Relaxed structures from a DFT study of interstitial H at the (011) twin boundary in monoclinic HfO2

They can include metastable forms and reference structures, such as a clean host or a free molecule. Learned potentials proposed many of the starting structures, and made any amorphous part.

A periodic cell (HHf108O216, charge +1), relaxed in r2SCAN:
325
Lattice="9.3556 -7.3571 0 5.9847 7.3571 0 -0.0218 0.1695 32.8333" pbc="T T T"
O 9.636 -6.762 0.237
O 5.393 0.586 0.225
O 10.504 0.601 0.228
O 5.95 -1.969 1.12
O 11.065 -1.965 1.109
O 6.822 5.389 1.127
Hf 9.022 -5.013 1.449
O 8.33 -2.908 1.449
O 3.029 0.949 1.423
O 13.253 0.945 1.425
O 8.136 0.952 1.422
Hf 4.793 2.34 1.424
Hf 9.896 2.348 1.45
O 4.09 4.451 1.441
O 9.202 4.455 1.455
Hf 4.328 -0.871 1.645
Hf 9.438 -0.868 1.639
Hf 14.551 -0.874 1.651
O 10.744 -4.433 2.325
O 6.496 2.931 2.334
O 11.614 2.93 2.328
O 9.552 -6.739 2.696
O 5.312 0.628 2.683
O 10.423 0.624 2.688
Hf 11.899 -2.793 2.942
Hf 6.788 -2.798 2.96
Hf 7.651 4.561 2.964
O 2.71 -0.863 3.207
O 7.826 -0.866 3.196
O 12.938 -0.867 3.201
Hf 2.056 1.163 3.343
Hf 7.173 1.171 3.339
Hf 12.291 1.166 3.346
O 7.918 -4.652 3.372
O 3.677 2.712 3.359
O 8.786 2.713 3.373
O 5.017 -1.896 3.481
O 10.128 -1.911 3.457
O 5.875 5.442 3.492
O 10.351 -5.438 4.928
O 6.107 1.904 4.945
O 11.226 1.93 4.921
O 7.42 -2.729 5.002
O 12.533 -2.736 4.987
Hf 9.045 -1.266 5.034
Hf 3.903 -1.248 5.044
O 8.293 4.634 5.006
Hf 14.122 -1.245 5.066
O 8.389 0.786 5.133
O 3.256 0.803 5.165
O 13.466 0.787 5.159
Hf 4.299 2.769 5.349
Hf 8.548 -4.606 5.42
Hf 9.449 2.77 5.412
O 4.599 -3 6.031
O 9.72 -3.021 6.021
O 10.768 -0.661 5.97
O 5.633 -0.623 6.019
O 6.512 6.692 5.984
O 5.451 4.307 6.073
Hf 6.938 0.885 6.635
Hf 1.643 0.92 6.671
Hf 11.892 0.917 6.67
O 6.988 -4.493 6.919
Hf 11.469 -2.454 6.938
Hf 6.353 -2.447 6.943
O 7.856 2.849 6.908
O 2.813 2.857 6.927
Hf 7.222 4.906 6.939
O 7.949 -0.973 7.024
O 13.034 -0.978 7.048
H 4.578 0.74 6.987
O 2.822 -0.945 7.052
O 9.257 -5.547 7.235
O 4.965 1.6 7.234
O 10.121 1.8 7.22
O 5.201 -1.807 8.514
O 10.319 -1.812 8.506
O 6.085 5.561 8.513
O 7.433 0.948 8.674
O 2.293 0.965 8.7
O 12.535 0.962 8.691
Hf 8.111 -4.904 8.813
O 7.478 -2.856 8.816
O 12.575 -2.856 8.838
Hf 9 2.449 8.816
O 8.346 4.487 8.81
Hf 3.807 2.479 8.894
Hf 3.43 -0.937 9.096
Hf 8.567 -0.923 9.079
Hf 13.672 -0.922 9.076
O 5.639 2.989 9.618
O 9.882 -4.353 9.707
O 10.756 3.006 9.695
O 8.812 -6.709 9.778
O 4.559 0.649 9.78
O 9.698 0.651 9.768
Hf 5.911 -2.752 10.322
Hf 11.008 -2.741 10.333
Hf 6.775 4.597 10.315
O 1.861 -0.809 10.588
O 6.984 -0.791 10.58
O 12.1 -0.795 10.588
O 7.052 -4.62 10.738
Hf 1.187 1.23 10.693
Hf 6.313 1.233 10.673
Hf 11.44 1.242 10.687
O 2.809 2.732 10.737
O 7.904 2.728 10.728
O 4.113 -1.942 10.825
O 9.224 -1.924 10.818
O 4.981 5.402 10.816
O 5.217 1.923 12.245
O 9.456 -5.445 12.267
O 10.327 1.91 12.258
O 6.546 -2.703 12.369
O 11.659 -2.714 12.37
Hf 3.043 -1.168 12.396
Hf 8.154 -1.161 12.397
Hf 13.274 -1.166 12.393
O 7.417 4.643 12.365
O 2.399 0.869 12.532
O 7.509 0.869 12.533
O 12.628 0.869 12.536
Hf 7.68 -4.557 12.781
Hf 3.443 2.798 12.791
Hf 8.552 2.796 12.774
O 4.912 -0.615 13.041
O 10.025 -0.621 13.043
O 5.788 6.737 13.034
O 8.831 -2.924 13.416
O 4.588 4.433 13.423
O 9.701 4.431 13.421
Hf 0.78 0.874 14.09
Hf 5.899 0.875 14.086
Hf 11.008 0.874 14.086
O 6.134 -4.45 14.287
O 11.248 -4.454 14.292
Hf 5.441 -2.343 14.282
Hf 10.553 -2.343 14.285
O 2.081 -0.943 14.311
O 7.194 -0.94 14.312
O 12.307 -0.944 14.309
O 7.005 2.904 14.286
Hf 6.317 5.011 14.279
O 8.513 -5.389 14.621
O 4.273 1.97 14.616
O 9.382 1.967 14.616
O 4.825 -0.6 15.502
O 9.939 -0.599 15.504
O 5.695 6.755 15.497
Hf 7.385 -4.616 16.064
O 6.603 -2.689 16.076
O 11.716 -2.69 16.077
Hf 2.954 -1.048 16.141
Hf 8.067 -1.047 16.142
Hf 13.18 -1.049 16.138
Hf 3.144 2.742 16.066
Hf 8.259 2.742 16.062
O 7.473 4.667 16.075
O 1.94 0.949 16.155
O 12.166 0.95 16.153
O 7.051 0.951 16.153
O 3.993 -2.906 16.268
O 9.107 -2.904 16.266
O 4.863 4.451 16.27
O 8.534 -5.417 17.533
O 4.291 1.939 17.533
O 9.404 1.939 17.531
Hf 5.364 -2.547 17.818
Hf 10.478 -2.546 17.818
Hf 6.236 4.809 17.818
O 6.135 -4.516 17.949
O 11.25 -4.515 17.948
O 1.779 -1.032 17.897
O 6.892 -1.031 17.897
O 12.006 -1.031 17.896
O 7.007 2.841 17.949
Hf 0.803 0.868 18.056
Hf 5.918 0.869 18.055
Hf 11.031 0.868 18.054
O 14.624 -0.717 18.25
O 4.397 -0.717 18.251
O 9.51 -0.717 18.251
O 8.898 -3.098 19.035
O 4.657 4.259 19.037
O 9.77 4.259 19.036
Hf 7.684 -4.667 19.405
Hf 3.442 2.69 19.405
Hf 8.555 2.69 19.405
O 2.332 0.798 19.61
O 7.446 0.798 19.611
O 12.559 0.798 19.61
Hf 2.958 -1.255 19.716
Hf 8.072 -1.255 19.716
Hf 13.185 -1.255 19.715
O 6.516 -2.7 19.818
O 11.629 -2.7 19.818
O 7.387 4.657 19.819
O 9.314 -5.837 19.914
O 5.072 1.52 19.914
O 10.185 1.52 19.913
O 4.26 -1.599 21.238
O 9.373 -1.599 21.238
O 5.131 5.758 21.237
O 7.013 -4.666 21.416
O 2.771 2.691 21.416
O 7.885 2.691 21.416
Hf 1.199 1.234 21.505
Hf 6.312 1.235 21.504
Hf 11.426 1.235 21.504
O 1.875 -0.781 21.607
O 6.988 -0.781 21.607
O 12.102 -0.781 21.606
Hf 5.874 -2.739 21.827
Hf 10.987 -2.739 21.827
Hf 6.745 4.618 21.827
O 9.746 -4.288 22.224
O 5.503 3.069 22.225
O 10.617 3.069 22.224
O 8.915 -6.661 22.628
O 4.673 0.696 22.628
O 9.786 0.696 22.627
Hf 3.443 -0.852 23.065
Hf 8.556 -0.852 23.065
Hf 13.67 -0.852 23.065
O 7.448 -2.81 23.286
O 12.561 -2.81 23.285
O 8.319 4.547 23.286
Hf 8.115 -4.837 23.37
Hf 3.873 2.519 23.37
Hf 8.986 2.52 23.37
O 2.31 1.061 23.479
O 7.424 1.061 23.479
O 12.537 1.061 23.479
O 5.081 -1.955 23.648
O 10.194 -1.955 23.648
O 5.952 5.402 23.648
O 9.363 -5.231 24.925
O 5.121 2.127 24.925
O 10.235 2.127 24.925
O 2.779 -0.891 25.095
O 7.892 -0.89 25.094
O 13.006 -0.891 25.094
Hf 6.329 -2.348 25.199
Hf 11.443 -2.348 25.198
Hf 7.201 5.009 25.199
O 6.996 -4.376 25.287
O 2.754 2.981 25.286
O 7.867 2.981 25.287
Hf 1.646 1.023 25.506
Hf 6.76 1.024 25.506
Hf 11.873 1.024 25.505
O 5.53 -0.524 25.946
O 10.643 -0.524 25.945
O 6.402 6.833 25.946
O 4.7 -2.898 26.348
O 9.813 -2.898 26.348
O 5.571 4.459 26.348
Hf 8.571 -4.447 26.743
Hf 4.329 2.91 26.743
Hf 9.442 2.91 26.743
O 3.214 0.953 26.966
O 8.327 0.953 26.966
O 13.441 0.953 26.966
Hf 3.889 -1.064 27.065
Hf 9.003 -1.064 27.064
Hf 14.117 -1.064 27.065
O 7.431 -2.521 27.156
O 12.545 -2.522 27.156
O 8.302 4.835 27.157
O 10.184 -5.586 27.336
O 5.943 1.774 27.337
O 11.056 1.772 27.336
O 5.131 -1.348 28.659
O 10.244 -1.349 28.657
O 6.002 6.007 28.66
O 7.929 -4.486 28.754
O 3.688 2.87 28.755
O 8.801 2.871 28.755
Hf 2.13 1.424 28.854
Hf 7.245 1.425 28.854
Hf 12.357 1.425 28.854
O 2.755 -0.628 28.96
O 7.87 -0.627 28.96
O 12.983 -0.627 28.96
Hf 6.761 -2.519 29.165
Hf 11.874 -2.519 29.163
Hf 7.633 4.838 29.167
O 5.548 -4.089 29.541
O 10.662 -4.09 29.54
O 6.423 3.267 29.549
O 0.695 0.887 30.326
O 5.809 0.888 30.323
O 10.921 0.889 30.322
Hf 4.286 -0.7 30.514
Hf 9.399 -0.699 30.513
Hf 14.512 -0.699 30.514
O 8.309 -2.669 30.623
O 4.068 4.688 30.62
O 9.183 4.69 30.623
O 3.311 1.197 30.673
O 8.425 1.2 30.674
O 13.538 1.2 30.673
Hf 4.832 2.715 30.748
Hf 9.076 -4.639 30.751
Hf 9.949 2.718 30.753
O 5.912 -1.769 31.04
O 11.024 -1.769 31.036
O 6.78 5.585 31.044
O 10.438 -4.285 32.312
O 6.185 3.065 32.331
O 11.312 3.076 32.314
O 3.146 -0.78 32.421
O 8.26 -0.78 32.42
O 13.374 -0.778 32.417
Hf 2.128 1.217 32.427
Hf 7.247 1.214 32.423
Hf 12.359 1.216 32.427
O 7.833 -4.499 32.491
Hf 7.054 -2.572 32.509
Hf 12.172 -2.568 32.501
O 3.586 2.859 32.483
O 8.701 2.865 32.489
Hf 7.932 4.794 32.512

A periodic cell (HHf108O216, charge +1), relaxed in r2SCAN:
325
Lattice="9.3556 -7.3571 0 5.9847 7.3571 0 -0.0218 0.1695 32.8333" pbc="T T T"
O 9.641 -6.755 0.24
O 5.397 0.599 0.233
O 10.512 0.6 0.235
O 5.954 -1.967 1.122
O 11.064 -1.97 1.121
O 6.824 5.389 1.116
O 3.03 0.945 1.429
O 8.143 0.94 1.425
O 13.256 0.943 1.427
O 4.088 4.454 1.446
Hf 9.019 -5.011 1.459
O 8.331 -2.903 1.452
Hf 4.783 2.343 1.452
Hf 9.895 2.343 1.455
O 9.203 4.451 1.451
Hf 14.556 -0.873 1.648
Hf 4.328 -0.874 1.651
Hf 9.438 -0.875 1.651
O 10.748 -4.433 2.315
O 6.505 2.924 2.322
O 11.62 2.926 2.317
O 9.549 -6.736 2.704
O 5.312 0.621 2.694
O 10.425 0.615 2.697
Hf 11.894 -2.797 2.947
Hf 6.785 -2.795 2.964
Hf 7.656 4.557 2.957
O 2.708 -0.869 3.201
O 7.827 -0.869 3.205
O 12.937 -0.869 3.206
Hf 2.062 1.166 3.345
Hf 7.182 1.161 3.341
Hf 12.293 1.168 3.341
O 7.919 -4.643 3.372
O 3.677 2.715 3.368
O 8.79 2.703 3.368
O 5.009 -1.91 3.48
O 10.12 -1.922 3.493
O 5.881 5.446 3.471
O 10.355 -5.402 4.922
O 6.112 1.923 4.919
O 11.223 1.942 4.913
O 7.433 -2.728 5.01
O 12.527 -2.732 5.001
Hf 14.149 -1.23 5.045
O 8.284 4.62 4.999
Hf 3.896 -1.241 5.051
Hf 9.023 -1.232 5.064
O 13.475 0.809 5.15
O 3.236 0.795 5.15
O 8.353 0.791 5.158
Hf 8.562 -4.596 5.422
Hf 4.329 2.741 5.405
Hf 9.425 2.752 5.416
O 4.58 -3.006 6.043
O 5.639 -0.651 5.97
O 10.777 -0.649 5.958
O 5.455 4.353 6.031
O 6.524 6.709 5.96
O 9.697 -2.989 6.12
Hf 11.906 0.937 6.642
Hf 1.665 0.922 6.662
Hf 6.77 0.923 6.659
Hf 11.529 -2.479 6.845
O 6.991 -4.487 6.927
Hf 6.337 -2.448 6.922
O 2.762 2.856 6.9
O 7.859 2.856 6.922
Hf 7.225 4.905 6.925
O 2.801 -0.962 7.046
O 13.043 -0.965 7.037
O 7.904 -0.948 7.064
O 9.251 -5.56 7.224
O 5.017 1.812 7.231
O 10.135 1.807 7.224
O 5.216 -1.8 8.518
O 10.372 -1.599 8.504
O 6.079 5.547 8.503
H 10.759 -0.738 8.748
O 12.515 0.945 8.686
O 2.303 0.978 8.69
O 7.388 0.973 8.714
Hf 8.114 -4.906 8.799
O 12.524 -2.857 8.811
O 7.48 -2.849 8.83
Hf 8.984 2.448 8.795
Hf 3.867 2.454 8.8
O 8.348 4.493 8.818
Hf 3.444 -0.917 9.068
Hf 8.398 -0.885 9.103
Hf 13.693 -0.919 9.066
O 9.885 -4.307 9.665
O 9.704 0.623 9.717
O 5.616 3.022 9.717
O 10.737 3 9.706
O 8.824 -6.692 9.753
O 4.568 0.661 9.768
Hf 5.887 -2.77 10.326
Hf 6.788 4.606 10.318
Hf 11.037 -2.769 10.388
O 1.87 -0.787 10.579
O 6.947 -0.786 10.604
O 12.081 -0.803 10.572
O 7.043 -4.634 10.731
Hf 1.214 1.245 10.672
Hf 11.433 1.248 10.694
Hf 6.292 1.266 10.704
O 7.916 2.729 10.736
O 4.11 -1.93 10.817
O 9.229 -1.903 10.793
O 2.803 2.735 10.751
O 4.986 5.439 10.809
O 9.461 -5.442 12.246
O 5.207 1.911 12.281
O 10.319 1.895 12.257
O 6.55 -2.713 12.364
O 11.659 -2.712 12.378
Hf 3.045 -1.166 12.392
Hf 8.163 -1.171 12.399
Hf 13.28 -1.164 12.395
O 7.418 4.652 12.366
O 2.398 0.867 12.537
O 7.51 0.866 12.542
O 12.626 0.863 12.531
Hf 7.686 -4.561 12.773
Hf 3.437 2.793 12.796
Hf 8.548 2.798 12.777
O 5.784 6.739 13.042
O 4.913 -0.624 13.05
O 10.024 -0.629 13.056
O 8.841 -2.932 13.402
O 4.592 4.433 13.413
O 9.707 4.427 13.409
Hf 0.785 0.874 14.086
Hf 5.898 0.867 14.099
Hf 11.008 0.871 14.093
O 6.134 -4.455 14.283
O 11.246 -4.451 14.297
Hf 5.44 -2.348 14.289
Hf 10.543 -2.34 14.315
O 7.2 -0.952 14.316
O 2.083 -0.946 14.313
O 12.307 -0.949 14.315
O 7.007 2.908 14.289
Hf 6.314 5.013 14.289
O 8.514 -5.389 14.611
O 4.272 1.965 14.629
O 9.386 1.97 14.617
O 4.832 -0.601 15.51
O 9.943 -0.584 15.514
O 5.7 6.763 15.501
Hf 7.382 -4.626 16.059
O 6.615 -2.696 16.082
O 11.73 -2.69 16.089
Hf 2.956 -1.047 16.144
Hf 8.068 -1.043 16.148
Hf 13.187 -1.048 16.144
Hf 3.142 2.737 16.071
Hf 8.26 2.741 16.063
O 7.483 4.668 16.081
O 9.132 -2.894 16.238
O 1.941 0.948 16.155
O 7.055 0.949 16.151
O 12.169 0.95 16.15
O 4.004 -2.906 16.256
O 4.878 4.456 16.258
O 8.535 -5.414 17.527
O 4.291 1.94 17.535
O 9.403 1.939 17.531
Hf 5.366 -2.549 17.818
Hf 10.483 -2.545 17.823
Hf 6.239 4.809 17.821
O 6.132 -4.52 17.948
O 1.777 -1.03 17.898
O 6.89 -1.03 17.897
O 12.004 -1.027 17.898
O 7.005 2.839 17.948
O 11.246 -4.518 17.951
Hf 0.802 0.868 18.057
Hf 5.916 0.869 18.059
Hf 11.028 0.869 18.057
O 4.394 -0.719 18.249
O 9.506 -0.718 18.249
O 14.62 -0.717 18.246
O 8.892 -3.097 19.021
O 4.652 4.26 19.03
O 9.766 4.258 19.029
Hf 7.681 -4.668 19.404
Hf 3.441 2.689 19.408
Hf 8.554 2.688 19.406
O 2.332 0.797 19.611
O 7.445 0.797 19.611
O 12.559 0.798 19.611
Hf 2.957 -1.256 19.717
Hf 8.07 -1.256 19.717
Hf 13.184 -1.254 19.717
O 6.514 -2.702 19.816
O 11.626 -2.7 19.816
O 7.386 4.656 19.817
O 9.312 -5.837 19.911
O 5.071 1.519 19.914
O 10.184 1.518 19.912
O 4.259 -1.602 21.235
O 9.371 -1.604 21.234
O 5.13 5.756 21.235
O 7.012 -4.665 21.414
O 2.77 2.692 21.415
O 7.883 2.691 21.415
Hf 1.197 1.233 21.506
Hf 6.312 1.233 21.508
Hf 11.425 1.234 21.506
O 1.874 -0.783 21.605
O 6.987 -0.783 21.605
O 12.101 -0.783 21.605
Hf 5.873 -2.741 21.828
Hf 10.986 -2.74 21.828
Hf 6.744 4.617 21.828
O 9.744 -4.289 22.223
O 5.501 3.068 22.223
O 10.615 3.067 22.223
O 8.913 -6.663 22.625
O 4.671 0.694 22.626
O 9.784 0.693 22.625
Hf 3.441 -0.854 23.066
Hf 8.555 -0.854 23.066
Hf 13.668 -0.854 23.066
O 7.447 -2.812 23.285
O 12.561 -2.811 23.285
O 8.319 4.545 23.285
Hf 8.114 -4.839 23.372
Hf 3.871 2.518 23.373
Hf 8.985 2.518 23.372
O 2.308 1.06 23.477
O 7.422 1.06 23.477
O 12.535 1.06 23.476
O 5.08 -1.957 23.646
O 10.194 -1.957 23.646
O 5.951 5.401 23.646
O 9.362 -5.232 24.923
O 5.12 2.125 24.923
O 10.234 2.125 24.922
O 2.777 -0.891 25.092
O 7.891 -0.891 25.092
O 13.004 -0.891 25.092
Hf 6.328 -2.35 25.201
Hf 11.442 -2.35 25.201
Hf 7.2 5.007 25.201
O 6.995 -4.377 25.285
O 2.753 2.98 25.285
O 7.867 2.98 25.285
Hf 1.645 1.021 25.506
Hf 6.758 1.021 25.506
Hf 11.872 1.022 25.506
O 5.528 -0.526 25.944
O 10.641 -0.526 25.943
O 6.399 6.831 25.943
O 4.698 -2.899 26.347
O 9.811 -2.899 26.346
O 5.569 4.458 26.346
Hf 8.57 -4.449 26.744
Hf 4.327 2.908 26.744
Hf 9.441 2.908 26.744
O 3.212 0.951 26.965
O 8.326 0.951 26.964
O 13.439 0.951 26.964
Hf 3.889 -1.065 27.067
Hf 9.002 -1.065 27.066
Hf 14.116 -1.065 27.066
O 7.43 -2.521 27.154
O 12.543 -2.521 27.154
O 8.301 4.836 27.154
O 10.183 -5.589 27.333
O 5.941 1.769 27.333
O 11.055 1.769 27.333
O 5.129 -1.35 28.658
O 10.243 -1.35 28.657
O 6.001 6.007 28.657
O 7.927 -4.487 28.752
O 3.685 2.87 28.753
O 8.799 2.87 28.753
Hf 2.129 1.424 28.855
Hf 7.243 1.425 28.855
Hf 12.356 1.425 28.855
O 2.755 -0.628 28.961
O 7.869 -0.628 28.96
O 12.982 -0.628 28.961
Hf 6.759 -2.52 29.166
Hf 11.872 -2.52 29.165
Hf 7.63 4.837 29.166
O 5.544 -4.089 29.534
O 10.658 -4.089 29.533
O 6.416 3.268 29.535
O 0.69 0.887 30.32
O 5.804 0.887 30.319
O 10.917 0.887 30.319
Hf 4.284 -0.698 30.516
Hf 9.397 -0.699 30.515
Hf 14.511 -0.698 30.515
O 8.307 -2.672 30.622
O 4.065 4.685 30.622
O 9.179 4.686 30.622
O 3.308 1.201 30.675
O 8.421 1.201 30.674
O 13.535 1.203 30.674
Hf 9.079 -4.639 30.753
Hf 4.836 2.716 30.752
Hf 9.95 2.717 30.752
O 5.91 -1.769 31.039
O 11.023 -1.769 31.038
O 6.781 5.586 31.038
O 10.452 -4.281 32.3
O 6.207 3.073 32.305
O 11.322 3.075 32.302
O 3.148 -0.78 32.418
O 8.263 -0.781 32.418
O 13.375 -0.779 32.416
Hf 2.134 1.219 32.433
Hf 7.248 1.217 32.43
Hf 12.361 1.218 32.431
O 7.841 -4.497 32.496
Hf 7.056 -2.571 32.509
Hf 12.171 -2.572 32.505
O 3.598 2.86 32.494
O 8.712 2.859 32.495
Hf 7.93 4.786 32.507
